First-principles data

A pair of substitutional Ti and F atoms on the Cu sublattice of Cu in Fm-3m (108-site supercell) was studied in r2SCAN (remark: this method missed its lab check on indium's pairs in Cu and Ag), where its binding energy Eb in the most energetically favorable arrangement identified (positive values indicate attraction) equals 0.798 eV. Within RPBE on rescaled r2SCAN geometries, the C_i–S_Mo defect pair in Mo in Im-3m (108-site supercell) (remark: not checked against measurements; the interaction reaches far, so further shells and periodic images may matter) is found to have a binding energy Eb in the most energetically favorable arrangement identified (positive values indicate attraction) of 0.787 eV. Within PBEsol on rescaled r2SCAN geometries, a pair of boron and oxygen interstitials in Ru in P6_3/mmc (96-site supercell, 4.14 Å apart, sharing no host neighbours, B beside 6 Ru, O beside 4 Ru) (remark: not checked against measurements; may not be converged with the cell's size) is found to have a binding energy (positive for attraction) of 0.048 eV.